the gas-phase reaction InMe2(acac) → InMe(acac) + Me (acac: acetylacetonato) was studied in a collision-limit estimate on r²SCAN-D4//PBE0-D3(BJ) (remark: not checked against measurements), where its log10 of an upper bound on the high-pressure rate constant in s⁻¹ (200 °C) equals -9.1, its log10 of an upper bound on the high-pressure rate constant in s⁻¹ (300 °C) equals -4.2 and its log10 of an upper bound on the high-pressure rate constant in s⁻¹ (400 °C) equals -0.9.
the gas-phase dissociative electron attachment e⁻ + Ru(allyl)(CO) → Ru(allyl)⁻ + CO was studied in PBE0-D3(BJ)//ωB97X-D3(BJ) (remark: not checked against measurements; a ground state's spin is unsure; lacks the spin-orbit correction), where its thermochemical threshold energy at 0 K equals 1.95 eV.
Within r2SCAN, an O atom (bonded to 2 Ga and 1 Zn; 3.30 Å from the defect) at interstitial H (charge +1; as a hydroxyl; nearest metals Ga at 2.4 Å, Zn at 2.4 Å, Zn at 2.6 Å, Ga at 3.2 Å and Zn at 3.4 Å) in amorphous In-Ga-Zn-O (In:Ga:Zn = 1:3:6) (remark: such values missed their lab check; a learned potential made the glass) is found to have a quadrupole coupling C_Q of ¹⁷O of 5.38 MHz and a field-gradient asymmetry η of 0.32.
Within r²SCAN-D4//ωB97X-D3(BJ), the vapor-phase elimination of atomic H from AsH$_{2}$Br to give AsHBr (remark: not checked against measurements) is found to have a bond dissociation energy at 0 K of 2.85 eV.
Within HSE06, a Ga$_{As}$ center in ZB GaAs (charge +1, spin 3/2, about Td symmetry, nucleus: Ga with 4 As at 2.45 to 2.46 Å, 4.72 Å from the atom with the most spin, mean of 12 alike) (remark: the ground state is unsure; the isotropic part lacks core polarization) is found to have an isotropic ⁶⁹Ga hyperfine coupling a of -4.11 MHz and an axial ⁶⁹Ga hyperfine coupling b (A∥ = a + 2b) of -0.17 MHz.
AlH$_{2}$I/NiAl(110) with mixed Al/Ni termination was studied in rev-vdW-DF2 (remark: this method missed its lab check), where its adsorption energy (negative if bound) equals -2.09 eV and its formation energy (against Al(s), HI(g) and H2(g)) equals -2.14 eV.
Within rev-vdW-DF2, TiCl2 in R3m is found to have a volume of 19 Å³/atom.
An In atom (bonded to 5 O; 3.45 Å from the defect) at an O vacancy holding one H (charge -1; as H on metal; the missing O was bonded to 4 In; nearest metals In at 1.8 Å, In at 2.0 Å, In at 2.6 Å, In at 2.8 Å and In at 3.4 Å) in amorphous In-Ga-Zn oxide (In:Ga:Zn = 4:1:1) was studied in HSE06 on r²SCAN geometries (remark: such values missed their lab check, which had only other elements; a learned potential made the glass; it may ionize in a larger cell; metals trap two of the electrons, and in HSE06 such forms are almost never as stable as charge +1), where its quadrupole coupling C_Q of ¹¹⁵In equals 300 MHz.
electron-attachment-induced NH$_{2}$ loss from gas-phase TeBr(NH$_{2}$) giving TeBr⁻ was studied in ωB97M-V//ωB97X-D3(BJ) (remark: not checked against measurements), where its thermochemical threshold energy at 0 K equals -0.05 eV.
a free-standing (111) film of 5 cation layers cut from rhombohedral (R3) HfO2 (indexed on a 5.1 × 5.1 × 5.1 Å cell, with 1 × (F⁻ added on the positive face and O replaced by F on the negative face) per 44 Å² cell) was studied in r²SCAN+rVV10 (remark: not checked against measurements; it may have no barrier to the lower form; only metastable), where its spacing between cation layers 1 and 2 (counted from the polarization's positive face) equals 2.968 Å, its spacing between cation layers 2 and 3 (counted from the polarization's positive face) equals 2.984 Å, its spacing between cation layers 3 and 4 (counted from the polarization's positive face) equals 3.010 Å and its spacing between cation layers 4 and 5 (counted from the polarization's positive face) equals 2.946 Å.
Within RPBE//rev-vdW-DF2, CH$_{4}$* → CH$_{3}$* + H* on the Mo/N-terminated β-Mo$_{2}$N(001) surface (remark: the reactant is unbound in this method, so this means little) is found to have an activation barrier from the adsorbed reactant of 0.90 eV.
An O atom (bonded to 1 In and 2 Ga; 3.00 Å from the defect) at interstitial H (charge -1; as H on metal; nearest metals In at 1.9 Å, In at 2.0 Å, Zn at 2.2 Å, Ga at 3.2 Å and Zn at 3.3 Å) in a-InGaZnO$_{4}$ at a low density of 5.53 g/cm³ was studied in HSE06 on r²SCAN geometries (remark: such values missed their lab check; a learned potential made the glass; usually not the lowest form at this charge; the sign means little, as η is near 1), where its quadrupole coupling C_Q of ¹⁷O equals 4.91 MHz.
Within r2SCAN, a Ge$_{In}$ center in bixbyite In$_{2}$O$_{3}$ in Ia-3, #206 (most favourable atomic arrangement for each defect charge) (remark: not checked against measurements) is found to have a lowest principal value of the elastic dipole (positive if it expands the crystal) (charge +1, Fermi level at the valence band top) of -12.1 eV, a middle principal value of the elastic dipole (positive if it expands the crystal) (charge +1, Fermi level at the valence band top) of -12.1 eV and a highest principal value of the elastic dipole (positive if it expands the crystal) (charge +1, Fermi level at the valence band top) of -8.2 eV.
Within LDA + Kubo-Greenwood on PBEsol geometries, randomly distributed Al vacancies in Al$_{3}$Nb in I4/mmm, #139 (D0_22 phase, defects on 8% of Al sites, or 6.2 per 100 total sites, no lattice vibrations, isotropic average) (remark: not checked against measurements; unreliable and perhaps mostly an artifact, as the method gives even the perfect crystal a sizable resistivity; the host has few or slow carriers, so it may be off severalfold) is found to have a residual resistivity of 155 μΩ cm and a residual resistivity per defect concentration of 25 μΩ cm per % of sites.
Within CCSD(T) with measured sublimation enthalpies, deposition of solid Mo from gaseous MoCl$_{4}$ and CH$_{3}$OH by MoCl$_{4}$ + 2 CH$_{3}$OH → Mo + 2 HCHO + 4 HCl, with all other species gaseous is found to have a reaction enthalpy at 298 K of 1.29 eV.
Within PBEsol ΔSCF on r²SCAN+rVV10 geometries, an F atom (bonded to C; one of 2 alike) of intact adsorbed CF2 on bare Ir(111) slab (adsorbate coverage of 0.98 per nm²) (remark: not checked against measurements) is found to have a core-level F 1s binding-energy shift (relative to F bonded to C in gaseous CF2, after adding the adsorbate-free surface's work function) of -4.49 eV.
the gas-phase dissociative ionization e⁻ + CoMe(CO)3 → CoMe(CO)2⁺ + CO + 2 e⁻ was studied in PBE0-D3(BJ)//ωB97X-D3(BJ) (remark: not checked against measurements; the double hybrid and the other functionals disagree; a ground state's spin is unsure), where its thermochemical threshold energy at 0 K equals 8.72 eV.
The reaction SiH3CH3(g) → SiH2CH3* + H* (dissociative adsorption) at the two atoms of one dimer (bare Si and bare Si) on clean Si(001)-2×1 with a single Ge atom at the nearest non-bonded equivalent surface site (2.36 nm² simulation cell) was studied in r²SCAN+rVV10, where its length of the new Si-Si bond in the product equals 2.34 Å and its length of the new H-Si bond in the product equals 1.49 Å.
the electron-induced heterolytic cleavage CFClI → CFI⁺ + Cl⁻ in the gas phase was studied in B2GP-PLYP-D3(BJ)//ωB97X-D3(BJ) (remark: not checked against measurements), where its thermochemical threshold energy at 0 K equals 8.43 eV.
An In atom (bonded to 5 O at 2.01 to 2.23 Å) in amorphous In-Ga-Zn-O (In:Ga:Zn = 10:1:1) (quenched sample no. 3, free of defects) was studied in LAK on r²SCAN geometries (remark: such values missed their lab check, which had only other elements; a learned potential made the glass; the sign means little, as η is near 1), where its quadrupole coupling C_Q of ¹¹⁵In equals 160 MHz.
(In, Ta) co-doped rutile TiO$_{2}$ with 4 In and 4 Ta on Ti sites in 8 formula units (minimum-energy configuration among those examined, no residual stress, sp. gr. P-421m) was studied in HSE06 on r²SCAN+rVV10 geometries (remark: not checked against measurements), where its calculated band gap equals 4.2 eV.
An inhibitor layer of trichloro(propyl)silane (bound by Si(nPr)Cl3 → SiC3H7* + 3 Cl*) on W(110) (clean surface) (lateral cell area 1.48 nm², 0.7 molecules per square nanometre) was studied in r²SCAN+rVV10, where its work function equals 4.39 eV.
Within r2SCAN, a V$_{Si}$ center in CoSi in P2$_{1}$3, #198 (remark: this method missed its lab check on diffusion in compounds) is found to have a migration barrier of 1.10 eV and an activation energy of diffusion, formation plus migration (stoichiometric crystal at 300 °C) of 2.46 eV.
Within ωB97X-D3(BJ), gaseous WBr4⁻ (quartet, anion of: tungsten tetrabromide) is found to have a zero-point energy of 0.076 eV, a lowest harmonic wavenumber of 22 cm-1 and a highest harmonic wavenumber of 264 cm-1.